Q: What does DFT-r2SCAN give for Pt9NiSc2 [P4/mmm, tetragonal]?
A: The occupation n_3d per Sc atom is 1.9, the occupied Sc 3d band center relative to the Fermi level is -3.18 eV, the occupation n_3d per Ni atom is 8.6, the occupied Ni 3d band center relative to the Fermi level is -2.49 eV, the occupation n_5d per Pt atom is 9.0 and the occupied Pt 5d band center relative to the Fermi level is -3.45 eV.